Computed values

With r²SCAN on HSE06 geometries, we obtain for interstitial boron (B_{i}) in c-Si (charge 0, spin 1/2, about Cs symmetry, nucleus: Si with 4 Si at 2.32 to 2.35 Å, 6.67 Å from the atom with the most spin) (remark: this charge is never the stable one) a net spin on the atom (in its Voronoi cell) of 0.020 electrons.
Calculations on copper at the silicon position (Cu_{Si}) in 4H-SiC (P63mc, No. 186) (4H polytype, charge 0, spin 3/2, on the hexagonal site of Si, about C3v symmetry, nucleus: Si with 4 C at 1.86 to 1.90 Å, 3.1 Å from the atom with the most spin, mean of 3 alike) with DD-PBE0 on HSE06 geometries yield a net spin on the atom (in its Voronoi cell) of 0.013 electrons.